Simulation summary

When NaAlAsH [P63mc, No. 186] is calculated with hybrid DFT (HSE06), the enthalpy of formation is -0.51 eV/atom. We ran DFT (PBEsol) on Hf8Al3Pb [P422, No. 89] and found that its enthalpy of formation is -0.22 eV/atom. We ran rVV10 on bismuthinite (Bi2S3) and found that its enthalpy of formation is -0.51 eV/atom. Experimentally, it has a formation enthalpy of -34.2 kcal/mol (bismuthinite). We ran DFT (PBEsol) on RbSr2TaO5 [Immm, No. 71] and found that its enthalpy of formation is -2.81 eV/atom. We ran RPA@r2SCAN on NbIr2Cu [P4/mmm, No. 123] and found that its enthalpy of formation is -0.36 eV/atom. When ZrV2C [P63/mmc] is calculated with DFT (LDA) (remark: doubtful: it includes the strain energy of another functional's geometry), the enthalpy of formation is -0.24 eV/atom. We ran PBEsol+D3(BJ) on Sn3Pb5 [P-43m, No. 215] (remark: doubtful: it includes the strain energy of another functional's geometry) and found that its enthalpy of formation is 0.30 eV/atom. We ran optB88-vdW on CaSiPAs [I212121, No. 24] (remark: doubtful: it includes the strain energy of another functional's geometry) and found that its enthalpy of formation is -0.65 eV/atom. We ran SevenNet-0 (machine-learned potential) on NaBC [P63/mmc, No. 194] and found that its enthalpy of formation is -0.09 eV/atom. We ran DFT (r2SCAN) on Ti5Co [Cmmm] and found that its enthalpy of formation is -0.08 eV/atom. We ran SevenNet-0 (machine-learned potential) on ZnPt2In [Cmcm] and found that its enthalpy of formation is -0.47 eV/atom. We ran hybrid DFT (HSE06) on Zr2N [I41/amd, No. 141] (remark: doubtful: it includes the strain energy of another functional's geometry) and found that its enthalpy of formation is -1.34 eV/atom. We ran SevenNet-0 (machine-learned potential) on WNbGe2Si2 [Cm, No. 8] and found that its enthalpy of formation is -0.29 eV/atom. When InLaPt4 [F-43m, No. 216] is calculated with hybrid DFT (HSE06) (remark: doubtful: it includes the strain energy of another functional's geometry), the enthalpy of formation is -0.97 eV/atom. When HfPbSi2O8 [I-4m2] is calculated with DFT (r2SCAN), the enthalpy of formation is -2.67 eV/atom. When K4Ca2Cd2Bi3Sb [Fmm2, No. 42] is calculated with DFT (PBEsol), the enthalpy of formation is -0.58 eV/atom.